First-principles data

At the HISS level, La2Ni2GeP (P-6m2) shows a volume of 20.0 A^3/atom.
According to PBEsol, Rb2AsAgCl6 (Fm-3m) has a minimum optical phonon frequency ω_min at the Γ point (imaginary modes negative) of -28.68 cm-1.